First-principles data

r2SCAN predicts that the Mo-Cr compound Mo<sub>3</sub>Cr<sub>5</sub> [Cmmm] has a total magnetic moment per atom of 0.0 μB/atom.

r2SCAN predicts that Li6CrH8 [Fm-3m] has a total magnetic moment per atom of 0.3 μB/atom.

r2SCAN+U gives Na6MnCl8 [Fm-3m] a total magnetic moment per atom of 0.0 μB/atom.

r2SCAN+rVV10 predicts that CsCeSe2 [P63/mmc] has a total magnetic moment per atom of 0.0 μB/atom.

r2SCAN predicts that the barium bismuth ruthenium oxide Ba<sub>2</sub>BiRuO<sub>6</sub> [P6<sub>3</sub>/mmc] has a total magnetic moment per atom of 0.0 μB/atom.

r2SCAN+U predicts that the barium magnesium chromium fluoride BaMgCrF<sub>7</sub> [P2<sub>1</sub>/c] has a total magnetic moment per atom of 0.3 μB/atom.

r2SCAN+rVV10 gives C<sub>14</sub>H<sub>20</sub>N<sub>2</sub>NiO<sub>8</sub>S<sub>2</sub> [P-1] a total magnetic moment per atom of 0.0 μB/atom.

r2SCAN predicts that the Cr-Be compound CrBe<sub>12</sub> [I4/mmm] has a total magnetic moment per atom of 0.1 μB/atom. As measured, CrBe12 (I4/mmm) has a saturation moment per atom of 0.023 μB (Mn12Th type).

r2SCAN predicts that the Ti-Nb-Pd compound Ti<sub>4</sub>NbPd<sub>3</sub> [P4/mmm] has a total magnetic moment per atom of 0.0 μB/atom.

r2SCAN gives the magnesium manganese carbide MgMn<sub>2</sub>C [P6<sub>3</sub>/mmc] a total magnetic moment per atom of 0.0 μB/atom.

r2SCAN gives the cesium rubidium americium fluoride Cs<sub>2</sub>RbAmF<sub>6</sub> [R-3m] a total magnetic moment per atom of 0.6 μB/atom.

r2SCAN+U predicts that strontium iron molybdenum oxide [P2<sub>1</sub>/c] has a total magnetic moment per atom of 0.4 μB/atom. In the lab, Sr2FeMoO6 (perovskite, Fe/Mo ordered) shows a saturation moment per atom of 0.4 μB (approximate, low temperature, extrapolated to full Fe/Mo order, neutron powder diffraction).

r2SCAN gives CuV<sub>3</sub>(PO<sub>4</sub>)<sub>6</sub> [R3] a total magnetic moment per atom of 0.0 μB/atom.

r2SCAN+U predicts that CrPaSiO6 [P-31c] has a total magnetic moment per atom of 0.0 μB/atom.

r2SCAN predicts that Pd14AgZn [Amm2] has a total magnetic moment per atom of 0.3 μB/atom.

r2SCAN gives Mg6Ni5Rh [Cmmm] a total magnetic moment per atom of 0.0 μB/atom.

r2SCAN gives the Ti-Cu-In compound Ti<sub>3</sub>Cu<sub>2</sub>In<sub>2</sub> [Cmmm] a total magnetic moment per atom of 0.0 μB/atom.

r2SCAN predicts that pyrochlore gadolinium iridate has a total magnetic moment per atom of 1.5 μB/atom.

r2SCAN+rVV10 predicts that GdSbSe [P4/nmm] has a total magnetic moment per atom of 0.0 μB/atom.

r2SCAN gives the Y-Sc-In compound Y<sub>4</sub>ScIn [P2<sub>1</sub>/m] a total magnetic moment per atom of 0.2 μB/atom.

r2SCAN+rVV10 gives the lithium protactinium plutonium chloride Li<sub>2</sub>PaPuCl<sub>8</sub> [P-1] a total magnetic moment per atom of 0.6 μB/atom.

r2SCAN+U+rVV10 predicts that the rubidium thallium manganese bromide RbTlMn<sub>2</sub>Br<sub>8</sub> [P-3] has a total magnetic moment per atom of 0.0 μB/atom.

r2SCAN+rVV10 gives spinel CuCr<sub>2</sub>Te<sub>4</sub> a total magnetic moment per atom of 0.8 μB/atom. As measured, it has a saturation moment per atom of 0.704 μB (normal spinel).

r2SCAN+U predicts that the strontium cobalt tantalum oxide SrCoTaO<sub>5</sub> [C2/c] has a total magnetic moment per atom of 0.0 μB/atom.

r2SCAN predicts that the Ti-Ta compound TiTa [P4/nmm] has a total magnetic moment per atom of 0.0 μB/atom.

r2SCAN+rVV10 gives Li2CaNpTe4 [P2/m] a total magnetic moment per atom of 0.0 μB/atom.

r2SCAN gives the Co-Ir-Ga compound CoIr<sub>4</sub>Ga<sub>5</sub> [P4/mmm] a total magnetic moment per atom of 0.0 μB/atom.

r2SCAN+U predicts that the strontium chromium zirconium oxide Sr<sub>2</sub>CrZrO<sub>6</sub> [I4/m] has a total magnetic moment per atom of 0.0 μB/atom.

r2SCAN+U gives the strontium manganese titanium oxide Sr<sub>2</sub>MnTiO<sub>5</sub> [Ima2] a total magnetic moment per atom of 0.0 μB/atom.

r2SCAN gives the potassium cobalt vanadium sulfide KCoVS<sub>3</sub> [P2<sub>1</sub>/m] a total magnetic moment per atom of 0.2 μB/atom.

r2SCAN gives GdAlCO [R-3m] a total magnetic moment per atom of 0.9 μB/atom.

r2SCAN+rVV10 gives the thallium cerium yttrium sulfide Tl<sub>4</sub>Ce<sub>3</sub>YS<sub>8</sub> [R-3m] a total magnetic moment per atom of 0.2 μB/atom.